We ran transition-state theory on rev-vdW-DF2//r2SCAN+rVV10 on dimethylbis(methylcyclopentadienyl)hafnium adsorbed on model SiOCH: methylated a-SiO2, 2.8 Si-CH3 nm⁻², 1.4 OH nm⁻² (1.45 nm² cell, gas at 10 Pa) (remark: not checked against measurements; one patch of a glass that a learned potential made; the slab may have a lower form) and found that its log10(equilibrium coverage) of the molecularly adsorbed species at 250 °C, as a fraction of sites and with reactions neglected is -7.6.